First-principles data

| crystal | theory | concentration coefficient of the stacking fault energy (SFE) [mJ/m² per at.%] | pure-metal stacking-fault energy [mJ/m²] | volume change per solute atom [Å3] |
|---|---|---|---|---|
| selenium in copper | r2SCAN | -9.56 | 51.1 | 7.65 |
| Tl in Cu | r2SCAN | -4.93 | 51.1 | 12.2 |